First-principles data

At the r2SCAN+rVV10 level, the etch step (*O)3SiF + CH2F2(g) → (*O)2SiF2 + *OCH2F (CH2F2 breaking the Si-O back bond) on α-cristobalite SiO₂(101) with 4.9 single Si-OH groups per nm² (1.63 nm² cell) (remark: this method missed its lab check on barriers) shows an activation barrier (from the adsorbed state) of 2.62 eV, a transition-state energy (relative to the separated reactants) of 2.23 eV and a reverse barrier of 2.05 eV.
At the r2SCAN+rVV10 level, the reaction AlCl3(g) → AlCl2* + Cl* (dissociative adsorption) at the two atoms of one dimer (bare Si and bare Si) on otherwise passivated Si(001)-(2×1):H surface (2.36 nm² cell) (remark: this method missed its lab check on barriers; the saddle may be that of another motion) shows an activation barrier (from the adsorbed state) of 0.19 eV, a transition-state energy (relative to the separated reactants) of -2.12 eV and a reverse barrier of 0.01 eV.